Calculated properties

Crystal & Space group & System & Theory & E_vac − EF [eV] \\
\hline
cesium copper antimonide (CsCu4Sb2) & P63/mmc & (0001) facet & r2SCAN+rVV10 & 1.6 \\
barium cobalt germanide (BaCo2Ge2) & I4/mmm & (0 0 1) facet & r2SCAN & 1.3 \\